{"compound": "single gas-phase pair of neutral Be and Zn atoms", "system": "for the lowest-energy unrestricted determinant found", "method": "scalar-relativistic r2SCAN", "net number of unpaired spins (0.1 Å apart)": 2, "net number of unpaired spins (0.125 Å apart)": 2, "net number of unpaired spins (0.15 Å apart)": 2, "net number of unpaired spins (0.2 Å apart)": 2, "net number of unpaired spins (0.25 Å apart)": 2, "net number of unpaired spins (0.3 Å apart)": 2}
{"compound": "single gas-phase pair of neutral Mn and Ba atoms", "system": "for the lowest-energy unrestricted determinant found", "method": "scalar-relativistic MP2", "remark": "less sure, as one determinant describes the pair poorly; unlike r2SCAN's", "net number of unpaired spins (2 Å apart)": 1}
{"compound": "single gas-phase pair of neutral Kr and Hg atoms", "system": "for the lowest-energy unrestricted determinant found", "method": "scalar-relativistic r2SCAN", "net number of unpaired spins (0.9 Å apart)": 0.00, "net number of unpaired spins (1 Å apart)": 0.00, "net number of unpaired spins (1.1 Å apart)": 0.00, "net number of unpaired spins (1.2 Å apart)": 0.00, "net number of unpaired spins (1.3 Å apart)": 0.00, "net number of unpaired spins (1.4 Å apart)": 0.00}
{"compound": "an isolated pair of neutral K and Pd atoms", "system": "lowest electronic state found, spin-unrestricted", "method": "scalar-relativistic r2SCAN", "net number of unpaired spins (0.6 Å apart)": 1, "net number of unpaired spins (0.7 Å apart)": 1, "net number of unpaired spins (0.8 Å apart)": 1, "net number of unpaired spins (0.9 Å apart)": 1, "net number of unpaired spins (1 Å apart)": 1, "net number of unpaired spins (1.1 Å apart)": 1}
{"compound": "single gas-phase pair of neutral Ne and Ni atoms", "system": "for the lowest-energy unrestricted determinant found", "method": "scalar-relativistic r2SCAN", "net number of unpaired spins (1.8 Å apart)": 2, "net number of unpaired spins (2 Å apart)": 2, "net number of unpaired spins (2.2 Å apart)": 2, "net number of unpaired spins (2.4 Å apart)": 2, "net number of unpaired spins (2.6 Å apart)": 2}
{"compound": "single gas-phase pair of neutral In and Cs atoms", "system": "for the lowest-energy unrestricted determinant found", "method": "scalar-relativistic r2SCAN", "net number of unpaired spins (0.35 Å apart)": 2, "net number of unpaired spins (0.4 Å apart)": 2, "net number of unpaired spins (0.45 Å apart)": 2, "net number of unpaired spins (0.5 Å apart)": 2, "net number of unpaired spins (0.7 Å apart)": 2, "net number of unpaired spins (0.9 Å apart)": 2}
{"compound": "an isolated pair of neutral Mn and Br atoms", "system": "lowest electronic state found, spin-unrestricted", "method": "scalar-relativistic ωB97M-V", "remark": "unlike r2SCAN's", "net number of unpaired spins (0.35 Å apart)": 0.00, "net number of unpaired spins (0.4 Å apart)": 0.00, "net number of unpaired spins (2 Å apart)": 4}
{"compound": "an isolated pair of neutral C and Sb atoms", "system": "lowest electronic state found, spin-unrestricted", "method": "scalar-relativistic r2SCAN", "net number of unpaired spins (0.5 Å apart)": 1, "net number of unpaired spins (0.6 Å apart)": 1, "net number of unpaired spins (0.7 Å apart)": 1, "net number of unpaired spins (0.8 Å apart)": 1, "net number of unpaired spins (0.9 Å apart)": 1, "net number of unpaired spins (1 Å apart)": 1}
{"compound": "single gas-phase pair of neutral He and V atoms", "system": "for the lowest-energy unrestricted determinant found", "method": "scalar-relativistic r2SCAN", "net number of unpaired spins (0.05 Å apart)": 5, "net number of unpaired spins (0.07 Å apart)": 5, "net number of unpaired spins (0.1 Å apart)": 5, "net number of unpaired spins (0.125 Å apart)": 5, "net number of unpaired spins (0.15 Å apart)": 5, "net number of unpaired spins (0.2 Å apart)": 5}
{"compound": "single gas-phase pair of neutral Ar and I atoms", "system": "for the lowest-energy unrestricted determinant found", "method": "scalar-relativistic r2SCAN", "net number of unpaired spins (3.5 Å apart)": 1}
{"compound": "single gas-phase pair of neutral Al and Te atoms", "system": "for the lowest-energy unrestricted determinant found", "method": "scalar-relativistic r2SCAN", "net number of unpaired spins (0.2 Å apart)": 1, "net number of unpaired spins (0.25 Å apart)": 1, "net number of unpaired spins (0.3 Å apart)": 1, "net number of unpaired spins (0.35 Å apart)": 1, "net number of unpaired spins (0.4 Å apart)": 3, "net number of unpaired spins (0.45 Å apart)": 3}
{"compound": "single gas-phase pair of neutral He and Re atoms", "system": "for the lowest-energy unrestricted determinant found", "method": "scalar-relativistic r2SCAN", "net number of unpaired spins (0.1 Å apart)": 3, "net number of unpaired spins (0.125 Å apart)": 3, "net number of unpaired spins (0.15 Å apart)": 3, "net number of unpaired spins (0.2 Å apart)": 3, "net number of unpaired spins (0.25 Å apart)": 3, "net number of unpaired spins (0.3 Å apart)": 3}
{"compound": "single gas-phase pair of neutral Cd and Te atoms", "system": "for the lowest-energy unrestricted determinant found", "method": "scalar-relativistic r2SCAN", "net number of unpaired spins (1.5 Å apart)": 0.00, "net number of unpaired spins (1.6 Å apart)": 0.00, "net number of unpaired spins (1.8 Å apart)": 0.00, "net number of unpaired spins (2 Å apart)": 0.00, "net number of unpaired spins (2.2 Å apart)": 0.00, "net number of unpaired spins (2.4 Å apart)": 0.00}
{"compound": "single gas-phase pair of neutral Ni and Zn atoms", "system": "for the lowest-energy unrestricted determinant found", "method": "scalar-relativistic r2SCAN", "remark": "spin-contaminated, so the true ground state's may differ", "net number of unpaired spins (1.1 Å apart)": 0.00, "net number of unpaired spins (1.2 Å apart)": 0.00, "net number of unpaired spins (1.3 Å apart)": 0.00}
{"compound": "single gas-phase pair of neutral Rh and I atoms", "system": "for the lowest-energy unrestricted determinant found", "method": "scalar-relativistic r2SCAN", "remark": "spin-contaminated, so the true ground state's may differ", "net number of unpaired spins (0.5 Å apart)": 0.00}
{"compound": "an isolated pair of neutral S and Fe atoms", "system": "lowest electronic state found, spin-unrestricted", "method": "scalar-relativistic r2SCAN", "net number of unpaired spins (1.1 Å apart)": 4, "net number of unpaired spins (1.2 Å apart)": 4, "net number of unpaired spins (1.3 Å apart)": 4, "net number of unpaired spins (1.4 Å apart)": 4, "net number of unpaired spins (1.5 Å apart)": 4, "net number of unpaired spins (1.6 Å apart)": 4}